First-principles data

am-InGaZnO<sub>4</sub>, Zn atom (bonded to 3 O at 1.90 to 1.92 Å), quenched, defect-free, sample ID 8 by LAK on r²SCAN geometries (remark: such values missed their lab check; a learned potential made the glass) => C_Q (e²qQ/h) of ⁶⁷Zn 55.5 MHz